Sr2Pt4AlSi3 (space group P-4m2)
functional: PBEsol
density of states within about 0.4 eV of the Fermi energy: 0.532 states/eV per atom

β-molybdenum diboride, point defect Fe_Mo, 1 out of 8
functional: PBEsol
density of states within about 0.4 eV of the Fermi energy: 0.348 states/eV per atom

Ti3Se4 (space group No. 176), point defect Ge_Ti, 1 out of 12
functional: rev-vdW-DF2
density of states within about 0.4 eV of the Fermi energy: 0.666 states/eV per atom

Zr2HfSe3Te3 (space group No. 156)
functional: optB88-vdW
density of states within about 0.4 eV of the Fermi energy: 0.250 states/eV per atom

Al4NiPt2Ru (space group No. 139), point defect Co_Ni, 1 out of 4
functional: LDA
density of states within about 0.4 eV of the Fermi energy: 0.347 states/eV per atom

SnIn2Au4Sb (space group No. 139)
functional: r2SCAN+SOC
density of states within about 0.4 eV of the Fermi energy: 0.392 states/eV per atom

HfTi3Mo4C8 (space group P-1), N substituting for C (site 2 of 3), 1 in 24
functional: TM
density of states within about 0.4 eV of the Fermi energy: 0.309 states/eV per atom

B2 CoGa (space group Pm-3m), Zr substituting for Ga, 1 in 16
functional: PBEsol
density of states within about 0.4 eV of the Fermi energy: 0.609 states/eV per atom
spin polarization P close to the Fermi level: 6.17 %
total magnetic moment per cell: 1.717 μ_B
largest on-site spin moment: 0.121 μ_B